LiFeS2 in P-3m1 / LDA / lattice parameter a 3.338 Å / c 5.504 Å / theoretical density 3.969 g/cm³ / mean distance to the closest neighbouring atom 2.310 Å
Zn4TeSe3 in P-43m / PBEsol / volume per atom 23.8 Å³/atom
211 MAX phase Nb2AlC / PBEsol / density of states N(E) averaged over approximately EF ± 0.2 eV 0.409 states/eV per atom
TaWMoS6, sheet, -1.2% biaxial strain in its plane / rev-vdW-DF2 / density of states N(E) averaged over approximately EF ± 0.2 eV 0.358 states/eV per atom
WVS4 in P-6m2, (0001)-plane biaxial strain: -3% / SCAN / net magnetization 0.16 μ_B/atom
Ba2ScTaO6 in P4/mmm, -3.6% biaxial strain in the (001) plane / PBE / strain energy 44.62 meV atom⁻¹ / direction-averaged in-plane stress σip (positive for tension) -14.65 GPa
titanium orthosilicate (TiSiO4) in P2, (100)-plane biaxial strain: -1.5% / B3LYP / calculated minimum direct band gap 6.020 eV
GaAlB2N4 in Cm, -1% biaxial strain in the (100) plane / r²SCAN / harmonic mean of the directional hole effective masses 0.742 m0 / strain energy 3.414 meV atom⁻¹ / direction-averaged in-plane stress σip (positive for tension) -6.268 GPa
hcp Cd in P63/mmc, at 2 GPa / LDA / density of states N(E) averaged over approximately EF ± 0.2 eV 0.201 states/eV per atom / Fermi-surface average of vF 14.13 10⁵ m/s
Ta2As3 in Pnma / LAK (remark: doubtful: it includes the strain energy of another functional's geometry) / ΔEf -0.19 eV/atom
tungsten(IV) sulfide (WS2), ultrathin sheet, biaxial strain ε∥ = +0.75% / HSE06 / ionisation energy 6.08 eV
CsAuAgCl3 in Ama2 / PBE / calculated band gap Eg 2.01 eV